First-principles data

[r²SCAN+rVV10] bare GaAs film surface, (110) orientation, reaction N2H4 → NHNH2* + H* (dissociative adsorption), cell cross-section 1.35 nm² parallel to the surface: Bader charge of the reacting Ga atom at the transition state = 0.92 e, Bader charge of the reacting As atom at the transition state = -0.62 e, Bader charge of the reacting N atom at the transition state = -0.80 e, Bader charge of the reacting H atom at the transition state = 0.10 e
[r²SCAN+rVV10] hydroxylated β-Ga₂O₃(010) with 5.8 terminal and 5.8 bridging OH/nm², reaction OH* + tBuOH → OtBu* + H2O (surface group's replacement), cell cross-section 1.37 nm² parallel to the surface: Bader charge of the reacting Ga atom at the transition state = 2.03 e, Bader charge of the reacting H atom at the transition state = 0.64 e
[r²SCAN+rVV10] β-Si₃N₄(0001) slab with 6.0 NH₂ and 6.0 NH surface sites per nm², reaction N-GaEt2* + NH3 + NH3 → N-GaEt(NH2)* + C2H6 + NH3 (co-reactant's ligand exchange; following N-H* + GaEt3 → N-GaEt2* + C2H6; the grafted Ga is bonded to one N and one NH2 of the surface), calculated in a cell of 1.50 square nanometers (remark: charges from the smooth valence density): Bader charge of the reacting Ga atom at the transition state = 1.48 e, Bader charge of the reacting C atom at the transition state = -0.34 e
[r²SCAN+rVV10] amorphous SiO2 with 4.1 OH per nm², reaction O-H* + O-GaCl2* → (O)2GaCl* + HCl (later ligand exchange; following O-H* + GaCl3 → O-GaCl2* + HCl; the grafted Ga is bonded to one O and one OH of the surface), 1.45 nm² cell (remark: one patch of a glass that a learned potential made; charges from the smooth valence density): Bader charge of the reacting Ga atom at the transition state = 1.78 e, Bader charge of the reacting Cl atom at the transition state = -0.30 e
[r²SCAN+rVV10] clean GaP(001)-2×4 with mixed dimers, reaction H2S(g) → SH* + H* (dissociative adsorption; SH goes to the Ga atom and H to the P atom) at the two atoms of one dimer (bare Ga and bare P), calculated in a cell of 2.36 square nanometers (remark: charges from the smooth valence density): Bader charge of the reacting Ga atom at the transition state = 0.51 e, Bader charge of the reacting P atom at the transition state = -0.75 e, Bader charge of the reacting S atom at the transition state = -0.27 e, Bader charge of the reacting H atom at the transition state = 0.16 e
[r²SCAN+rVV10] a-InGaZnO₄ (6.9 OH/nm²), reaction OH* + MeOH → OMe* + H2O (surface group's replacement), calculated in a cell of 1.16 square nanometers (remark: one patch of a glass that a learned potential made; charges from the smooth valence density): Bader charge of the reacting Ga atom at the transition state = 1.94 e